First-principles data

| Crystal | Symmetry | System | Theory | Remark | Result | measured |
|---|---|---|---|---|---|---|
| CsMgTlF4 | I4mm, no. 107 | neutral missing F atom (2-fold site), vs. pure elements, 35 atoms/cell | HSE06 hybrid DFT | doubtful: it includes the strain energy of another functional's geometry | formation energy E_f 5.50 eV | - |
| RbSb | P212121, no. 19 | Sb-site Bi (7-fold site), on 1 of 16 sublattice sites | SCAN0 | - | calculated largest energy gap near the Fermi level 1.891 eV; calculated HOMO-LUMO gap 1.891 eV | undoped RbSb (P212121): band gap = 0.88 eV |
| CrCu7 | Fm-3m, no. 225 | Cu-site Ni (next to 2 Cr and 10 Cu), on 1 of 28 sublattice sites | r2SCAN meta-GGA | - | D(E) averaged from about 0.4 eV below to about 0.4 eV above E_F 0.341 states/eV per atom; near-E_F spin polarization -1.97 %; net magnetic moment of the simulation cell (spin only) 17.34 μ_B; largest local spin magnetic moment μ_spin 3.554 μ_B | - |
| Mo4Al3 | I4/mmm, no. 139 | Mo-site W (next to 6 Al and 8 Mo), on 1 of 20 sublattice sites | r2SCAN meta-GGA | - | substitution energy 0.26 eV | - |
| Mn2AlSi | - | (100)-oriented film, slab thickness of about 8 Å, indexed in the ordered cell, Al atoms nearest the surface replaced with In | DFT (PBEsol) | - | total magnetic moment per atom 1.24 Bohr magnetons per atom | - |
| AlIn3PAsSb2 | Amm2 | - | PET-OMat-S (machine-learned potential) | - | bulk modulus B_0 47 GPa | - |
| Cd7ZnS8 | Amm2, no. 38 | Cd-site In (site 2 of 5), on 1 of 14 sublattice sites | SOGGA | - | calculated largest energy gap near the Fermi level 0.896 eV; calculated HOMO-LUMO gap 0.000 eV | - |
| Cd2OTe(110) surface | I-42d, no. 122 | t_film = 6.1 Å | r2SCAN meta-GGA | - | mean NN distance 2.286 Å; z_max − z_min of the slab's atomic positions 5.483 Å; minimum nearest-neighbour distance 2.094 Å | - |